Computed values

Q: What does mBEEF give for MgLa (P4/nmm)?
A: The density of states within about 0.2 eV of the Fermi level is 1.048 states/eV per atom.

Q: What does LDA give for Fe7Mn (Im-3m)?
A: The density of states within about 0.2 eV of the Fermi level is 1.230 states/eV per atom, the spin polarisation near the Fermi level is 34.04 % and the largest spin moment on one atom is 1.902 μB.

Q: What does LDA give for RbMg₂BO₃Br₂ (R32)?
A: The volume is 23.2 Å³ per atom.

Q: What does HSE06+D3(BJ) give for Hg₂Te₂Se₃S (Cm) (biaxially strained by +1.5% in the (001) plane)?
A: The calculated smallest direct gap is 1.036 eV, the energy relative to the unstrained cell is 4.122 meV/atom and the mean in-plane stress, positive in tension is 1.678 GPa.

Q: What does r2SCAN give for Zr2Pt2GaAl (P-6m2)?
A: The lattice constant a is 4.478 Å, the lattice constant c is 5.942 Å, the density is 10.77 g/cm³ and the mean distance to the nearest neighbour is 2.705 Å.

Task: estimate the HSE06 result for VPd₃ (Pm3̄m).
Answer: calculated band gap 0.00 eV

Task: estimate the r2SCAN result for SrReF₆ (R3̄).
Answer: energy of formation -3.06 eV per atom

Q: What does LDA give for ZnIn₄As₄S (R3m) (remark: doubtful: it includes the strain energy of another functional's geometry)?
A: The energy of formation is -0.27 eV per atom.

Task: estimate the PBEsol result for Li₂Be₂PBi (P4mm) (remark: without LO-TO splitting).
Answer: top optical phonon 523 cm⁻¹

Task: estimate the HSE06 result for Pb2Ge3C (Imm2) (on the lattice of Sn2Ge3C) (remark: without LO-TO splitting).
Answer: top optical phonon 659 cm⁻¹

Task: estimate the PET-OMat-S (machine-learned potential) result for YCu₄Al₂ (I4/mmm) (remark: without LO-TO splitting).
Answer: top optical phonon 461 cm⁻¹

Q: What does r2SCAN give for monoclinic Y2O3 (C2/m) (+2.25% uniaxial strain along [100], other dimensions held)?
A: The lowest optical phonon at the zone centre (negative if imaginary) is 90.45 cm⁻¹.

Task: estimate the PET-OMAD-S (machine-learned potential) result for PbPtS₃Se (C2/m).
Answer: bulk modulus 33 GPa

Q: What does r2SCAN give for YScCu₆ (P4/mmm)?
A: The density of states within about 0.2 eV of the Fermi level is 0.563 states/eV per atom.

Q: What does BLYP give for Ba2TeH2 (P-3m1) (at 8 GPa)?
A: The calculated smallest direct gap is 1.876 eV.

Q: What does vdW-DF3-opt1 give for InGa₃As₄ (P3m1)?
A: The volume is 24.3 Å³ per atom.

Task: estimate the PBEsol result for Zn₃Cd (Pm3̄m).
Answer: calculated band gap 0.00 eV

Task: estimate the PBEsol result for NaBaCaAgBr₆ (R3).
Answer: mean electron mass 0.35 electron masses

Task: estimate the r2SCAN result for Mg₂Zn₂SnPbO₈ (C2/m) (remark: without LO-TO splitting).
Answer: top optical phonon 627 cm⁻¹

Q: What does SCAN give for V₃MoSe₂Te₆ (P3m1) (constrained to the W₃MoSe₂Te₆ lattice)?
A: The density of states within about 0.4 eV of the Fermi level is 0.381 states/eV per atom, the spin polarisation near the Fermi level is 13.46 % and the largest spin moment on one atom is 1.308 μB.

Q: What does LDA give for Pt₃S₂Se₂Te₂ (P3m1) (remark: doubtful: it relaxed to a cell whose proportions differ from the given one's by over 8%)?
A: The density of states within about 0.2 eV of the Fermi level is 0.418 states/eV per atom.

Q: What does r2SCAN give for Na₂YBiSe₄ (P2/m) (remark: doubtful)?
A: The mean electron mass is 0.33 electron masses.

Task: estimate the PET-OMAD-S (machine-learned potential) result for Mg₄ZnSn (P4/mmm).
Answer: lowest optical phonon at the zone centre (negative if imaginary) 79.72 cm⁻¹

Q: What does PBEsol give for Zn₃HgW₂O₈ (P1)?
A: The static permittivity is 20.5.